Crystal	Symmetry	Case	Functional	Remark	Result
the aqueous cleavage of the Sn-O bond of Sn(OH)3-OSn(OH)2CH3 (a cluster model of a tin-oxo resist) by F⁻	-	3 further explicit waters, etchant at 1 mol/L, a path on which the metal first binds the new group	r²SCAN-D4/SMD//B3LYP-D4	this method missed its lab check; the change with temperature is unreliable; the metal has fewer neighbors than in many solids, so may react far more easily than its film; the metal may hold too few waters; ωB97M-V's barriers on metals are below measured ones; forms with a further bridge, which can be much lower, were left out	log10(k_Eyring/s⁻¹) per bond at 80 °C with 1 mol/L etchant 5.4
elementary step C2H5* + O* → C2H4* + OH* on Mo(111)	-	-	harmonic transition-state theory on rev-vdW-DF2	this method missed its lab check on barriers	log10(k_f/s⁻¹) at 200 °C, per site at unit coverages 3.5; log10(k_f/s⁻¹) at 300 °C, per site at unit coverages 5.1; log10(k_f/s⁻¹) at 400 °C, per site at unit coverages 6.3; log10 of the reverse rate constant in s⁻¹ at 300 °C, per site at unit coverages 7.3
SiH2Cl2 adsorbed on the Co/Si-terminated CoSi(100) surface	-	-	detailed balance with unit sticking on r²SCAN+rVV10//rev-vdW-DF2	the same calculation in rev-vdW-DF2 missed its lab check on binding energies; some starts fell apart, so it may be short-lived; the slab's lower magnetic state isn't used	lg(k_des/s⁻¹) at T = 200 °C -2.5; lg(k_des/s⁻¹) at T = 300 °C 0.8; lg(k_des/s⁻¹) at T = 400 °C 3.1
silver (Ag)	Fm-3m	free-standing [110] nanowire (d = 0.48 nm), 3 atoms per repeat, 300 K, current along the wire	PBEsol on rescaled r²SCAN geometries	not checked against measurements	G_ball 3.00 G₀; ballistic Landauer conductance per cross-sectional area G/A 1.33 ×10¹⁵ S/m²; ballistic conductance per area normalized to the bulk value 1.44; bulk-normalized conductivity (CRTA, same τ as bulk) 1.13
amorphous phase of SiO2	-	one triplet O2 molecule, at one cell's bottleneck, in a ring of 9 Si and 9 O atoms, centred 2.25 Å from the nearest atom of the undisturbed glass, closest contact O to O 2.56 Å, at the transition state	r²SCAN+rVV10	a learned potential made the glass; the search can miss sites where the gas takes an electron or reacts	QTAIM charge of the molecule -0.03 e; integrated spin density on the molecule divided by the free-molecule value 0.99; internuclear distance of the molecule's bond 1.224 Å; max. atomic displ. (host atoms) 0.29 Å; E_strain (glass) 0.27 eV
wurtzite GaN with Er on 8.33% of the cation sites	-	stress-free, one quasi-random Ga44Er4N48 cell, single domain	HSE	not checked against measurements	piezoelectric stress coefficient e33 1.06 C/m2; piezoelectric stress coefficient e31 -0.47 C/m2; piezoelectric stress coefficient e15 -0.29 C/m2; effective piezoelectric stress coefficient e31,f of a clamped film -0.81 C/m2
In-Ga-Zn oxide (amorphous, 1:1:2 metal atomic ratio)	-	O atom (neighbours Ga at 1.83 Å (which has 4 O), Ga at 1.96 Å (5 O), Zn at 2.00 Å (4 O)), defect-free, quenched sample 1, 1 eV broadening, energy scale calibrated to ZnO's measured peak	LAK with a full core hole on r²SCAN geometries	such values missed their lab check; a learned potential made the glass	E_onset (O K-edge, σ = 0.25 Mb) 532.07 eV; centroid energy of the O K-edge absorption spectrum between 528 and 548 eV 538.92 eV; position of the 1st of 3 absorption peaks at the O K edge 533.7 eV; energy of the 2nd of 3 maxima in the oxygen K-edge X-ray absorption spectrum 541.5 eV; O K-edge absorption peak energy (3rd of 3 peaks) 547.2 eV
Cl substituting for Sc at the coincidence interface of Al3Sc(111) with Ru(0001)	-	one solute atom per 0.87 nm², matched at 3:13 surface cells, rotated by 16.1°, Ru strained by 2.7% and 2.7%	RPBE	the same calculation in r2SCAN missed its lab check; an idealized interface, with no sites tried inside the Ru; the conductor would break within itself first	solute-induced change in the work of separation per solute atom in the Rice-Wang model, solute on the Al3Sc side after fracture (negative = embrittling) -1.76 eV
indium phosphide (InP)	F-43m	in uniaxial strain normal to (100), lateral lattice held	GGA-PBEsol	not checked against measurements	σ_ideal (uniaxial strain, first true-stress peak) 18.1 GPa; nominal tensile strain at the stress maximum 39 %
electron-induced loss of a singly charged fluorine cation from gas-phase SiF3(OCH2CF3) leaving neutral SiF2(OCH2CF3) and 2 free electrons	-	-	r²SCAN-D4//ωB97X-D3(BJ)	not checked against measurements	thermodynamic energy threshold E_thr at 0 K 24.35 eV
H_O (one H on an O site) in amorphous In-Ga-Zn oxide with In:Ga:Zn = 5:1:3	-	mean over sites	HSE06 (relaxed in HSE06)	a learned potential made the glass; not checked against measurements; the RPA puts such levels lower in energy; leaves out sites that trap nothing, so probably too deep for the whole film; some of its traps are shallow in r2SCAN, and may ionise in a larger cell	(1-/1+) defect level below the bottom of the conduction band -0.93 eV; depth of the ε(+1/-1) transition level below the CBM, after any downhill hop at each charge -1.20 eV
the aqueous equilibrium [Pd(H2O)4]²⁺ + C3H4N2 ⇌ [Pd(C3H4N2)(H2O)3]²⁺ + H2O	-	ligand, in any protonation state: imidazole	ωB97M-V/C-PCM//B3LYP-D4 with no outer waters	the same calculation in ωB97M-V/SMD missed its lab check	log K for binding at 25 °C 16.2
yttrium-doped wurtzite Ga0.75Sc0.25N (16.7% of cation sites)	-	stress-free, one quasi-random Ga28Sc12Y8N48 cell, lowest unconstrained path found for polarization reversal in 48 formula units	GGA-PBEsol	not checked against measurements	ΔE_sw (switching barrier) 55.7 meV per formula unit
bare InN(10-10) surface	-	reaction Si (adatom) + In (top layer) → Si (top layer) + In (adatom) (an adatom's exchange into the top layer), 1.61 nm² cell	r²SCAN+rVV10	a carrier lies partly on the slab's underside; its electronic state is in doubt	zero-point correction to the activation barrier (from an intermediate) -0.03 eV
SnO⁻ + F dissociation channel of electron attachment to an isolated SnOF molecule	-	-	PBE0-D3(BJ)//ωB97X-D3(BJ)	not checked against measurements	thermodynamic energy threshold E_thr at 0 K 2.35 eV
gas-phase silylation reaction SiH2Cl2 + Si2H6 → SiH3SiHCl2 + SiH4	-	-	CCSD(T)//ωB97X-D3(BJ)	not checked against measurements	enthalpy of reaction at 298 K 1.3 kJ/mol
gas-phase reaction Cd(OEt)2 → Cd(OEt) + OEt	-	-	a collision-limit estimate on ωB97M-V//PBE0-D3(BJ)	not checked against measurements	upper limit of log10 k∞ (k∞ in s⁻¹) at 200 °C -10.9; upper limit of log10 k∞ (k∞ in s⁻¹) at 300 °C -5.4; upper limit of log10 k∞ (k∞ in s⁻¹) at 400 °C -1.6
β-Mo2N(001) surface reaction MoBr2(ad) + H(ad) → MoBr(ad) + HBr(ad) (Mo/N termination)	-	-	RPBE//rev-vdW-DF2	this method puts whole depositions too far uphill	ΔE_rxn (species adsorbed separately) 1.98 eV
bixbyite yttrium oxide	-	Ga dopant on an Y site (Ga_Y), on the 8a site with 6 O neighbours at a mean 2.28 Å	r²SCAN	this charge state isn't settled	gallium Bader net charge at a total defect charge of +3 1.91 e; gallium Bader net charge at a total defect charge of 0 1.95 e; gallium Bader net charge at a total defect charge of -2 0.73 e
tungsten (W)	Im-3m	Cu_W at the 71° mixed 1/2⟨111⟩ dislocation, Burgers vector 1/2⟨111⟩, line along ⟨111⟩, glide plane (110), one defect per 8.2 Å of line	GGA-PBEsol	-	shortest bond length of Cu at the dislocation core 2.46 Å; Löwdin atomic charge of Cu at the dislocation core 0.66 e; distance r from the core center, most stable site 1.3 Å; excess Voronoi volume of its most stable site in the clean dislocation core -3.1 %
m-hafnium oxide	-	defect pair of a Si dopant on a Hf site and a N dopant on an O site (Si_Hf–N_O), charge +3, at a 3-fold site of O, C1 symmetry	HSE06 at r²SCAN's lattice	-	average distance between the defect N atom and 2 neighboring O atoms 1.414 Å; average distance between the defect Si atom and 3 neighboring O atoms 1.738 Å
perovskite-structured KNbO3	-	(001) film at +3% biaxial strain, space group Amm2, pseudocubic axes a ≤ b, single domain at 0 K and fixed strain	DFT-LDA	the same calculation in r2SCAN+rVV10 missed its lab check; the cell is polar, so this may be a frozen ferroelectric's response	⟨ε_s⟩ 30.2; static k value in the film thickness direction 49.9; static relative permittivity along the a axis 20.4; zero-frequency dielectric constant for E ∥ b 20.4; static dielectric tensor component ε_cc 49.9
gaseous methyl isocyanide (CNMe)	-	C atom (bonded to N), isolated molecule	HSE06 ΔSCF on r²SCAN+rVV10 geometries	-	C 1s binding energy (referenced to the vacuum level, calibrated to one measured line) 292.47 eV; C 1s XPS peak shift in binding energy, referenced to C with 4 bonded H neighbours in CH4 vapour 1.63 eV
cluster of 4 Rh atoms on the clean W termination of WC(0001)	-	unreacted with the surface	r²SCAN+rVV10	this method missed its lab check; a larger cell may hold a lower, longer shape	energy of the heaped or upright form less the flat-lying form 3.11 eV
the reaction HF* → F* + H* on Ir(211) precovered with 14.6 F per nm²	-	1.09 nm² cell	rev-vdW-DF2	this method missed its lab check on clean surfaces' barriers; the layer rearranges into a higher form than its reference, and a lower one may exist; the layer has a lower arrangement that the search missed; only an estimate, as no saddle converged	reverse activation barrier from the separately adsorbed products 0.46 eV
gaseous Si(NMe2)(OH)	-	name: (dimethylamido)(hydroxo)silicon	ωB97M-V//ωB97X-D3(BJ)	-	energy change of the cation on relaxation from the neutral geometry -0.48 eV
amorphous Al2O3 with 7.2 OH per nm²	-	WOCl4 adsorbed, 1.11 nm² cell	transition-state theory on optB88-vdW//r²SCAN+rVV10	not checked against measurements; includes a surface proton's move; one patch of a glass that a learned potential made; the slab has a lower form	Arrhenius E_des for intact molecular desorption at 250 °C 1.54 eV; common logarithm of k_des in s⁻¹ for the molecularly adsorbed species leaving intact at 150 °C -0.3; common logarithm of k_des in s⁻¹ for the molecularly adsorbed species leaving intact at 250 °C 3.2; common logarithm of k_des in s⁻¹ for the molecularly adsorbed species leaving intact at 350 °C 5.6; common logarithm of k_des in s⁻¹ for the molecularly adsorbed species leaving intact at 450 °C 7.3
Si3N4(0001) (β phase) covered by NH2 at 6.0 per nm² and NH at 6.0 per nm²	-	etch step (*N)2(*NH)Si(NH2) + HF(g) → (*N)(*NH)SiF(NH2) + *NH (HF breaking the Si-N back bond (to *N)), 1.50 nm² cell	transition-state theory on r²SCAN+rVV10	this method missed its lab check on barriers; a higher saddle may lie on the way	log10 r (r in s⁻¹ per free site) from the gas phase at 1 Torr, 250 °C -8.5; log10 r (r in s⁻¹ per free site) from the gas phase at 1 Torr, 600 °C -4.1; log10 k (k in s⁻¹) at 25 °C, starting from the adsorbed state -19.5; log10 k (k in s⁻¹) at 250 °C, starting from the adsorbed state -5.8; log10 k (k in s⁻¹) at 600 °C, starting from the adsorbed state 1.5
InGaZnO4 (amorphous)	-	O atom (neighbours Ga at 1.86 Å (which has 4 O), Ga at 1.88 Å (4 O), In at 2.20 Å (5 O); 2.41 Å from the defect) at an O vacancy (charge +2; the missing O was bonded to 2 Ga and 1 Zn; nearest metals Ga at 1.6 Å, Zn at 1.9 Å, Zn at 2.5 Å, Ga at 2.8 Å and Zn at 3.1 Å)	HSE06 ΔSCF on r²SCAN geometries	not checked against measurements; a learned potential made the glass; includes a lasting rearrangement of the glass; without the cell's charged background, about 0.2 eV higher per unit of positive charge	core-electron binding energy shift ΔCEBE of O 1s from the O mean in the defect-free film 0.50 eV
Lu-doped zinc-blende AlN (50% of cations replaced)	-	stress-free, one quasi-random Al24Lu24N48 cell	r²SCAN+rVV10	-	mean Bader charge on Al atoms 2.47 e; mean Bader charge on Lu atoms 1.90 e; mean Bader charge on N atoms -2.19 e
substrate-free film of 3 cation layers cut parallel to (0001) from a wurtzite-type AlN crystal (P63mc)	-	bare, faces named by its polarization as cut	HSE06 on r²SCAN+rVV10 geometries	not checked against measurements; the film left that phase as it relaxed, and what it became depends on the search; the k-mesh can miss a band edge	ionisation energy E_I on the P+ side 6.32 eV; ionisation energy I of the surface with negative bound charge 6.32 eV; depth of the conduction band minimum below the vacuum level of the positive polar face 1.22 eV; EA (negative polar face) 1.22 eV; calculated VBM–CBM gap (counting any surface states) 5.10 eV
aluminum (Al)	Fm-3m	exchange of a solute Ti atom with a neighboring Al vacancy, 2.83 Å jump with fractional vector 0, 0.5, 0.5	RPBE	not checked against measurements	migration barrier 1.16 eV